Simulation summary

compound	space group	case	theory	remark	ΔEf [eV]
CsRbAg2HfSe4	P2	neutral Ag vacancy (site 1 of 2), 36-atom cell, from the pure elements	DFT-LDA	doubtful: it includes the strain energy of another functional's geometry	1.32
rhombohedral Y-Zr-Al compound YZr3Al8	#160	neutral aluminum-site vacancy (site 4 of 4), 36-atom cell, from the pure elements	HSE06 hybrid DFT	doubtful: it includes the strain energy of another functional's geometry	2.27
monoclinic SnSi7C2	#8	neutral silicon-site vacancy (site 2 of 7), 30-atom cell, from the pure elements	rMS-RPBEl	doubtful: it includes the strain energy of another functional's geometry	2.27
trigonal Ir-Rh-Ga compound Ir2RhGa6	#164	neutral gallium antisite on the rhodium site, 36-atom cell, from the pure elements	HSE06 hybrid DFT	doubtful: it includes the strain energy of another functional's geometry	1.69
rhombohedral Zn8SSe7	#160	neutral zinc-site vacancy (site 6 of 8), 48-atom cell, from the pure elements	PET-OMat-S (machine-learned potential)	-	2.91
tetragonal Y-Sc-Al compound YSc2Al	#123	neutral aluminum antisite on the yttrium site, 32-atom cell, from the pure elements	vdW-DF-cx	doubtful: it includes the strain energy of another functional's geometry	0.06
La5Pd2Au	I4/mcm	neutral Au vacancy, 32-atom cell, from the pure elements	GGA-PBEsol	-	2.35
hexagonal Zr-Rh-Al compound Zr6RhAl2	#189	neutral aluminum-site vacancy, 27-atom cell, from the pure elements	GGA-PBEsol	doubtful	2.79
tetragonal Al2S2Se	#109	neutral aluminum-site vacancy, 40-atom cell, from the pure elements	rMS-RPBEl	doubtful: it includes the strain energy of another functional's geometry	4.36
tetragonal Ca-Y-Pt compound CaYPt2	#123	neutral platinum antisite on the yttrium site, 32-atom cell, from the pure elements	HSE06 hybrid DFT	doubtful: it includes the strain energy of another functional's geometry	2.38
hexagonal hafnium rhenium oxide (Hf9Re4O3)	#194	neutral hafnium antisite on the rhenium site (next to 6 Hf and 6 Re), 32-atom cell, from the pure elements	PET-OMAD-S (machine-learned potential)	-	0.59
SrClBr	P4/nmm	neutral Br interstitial, 24-atom cell, from the pure elements	PET-OMat-S (machine-learned potential)	-	1.31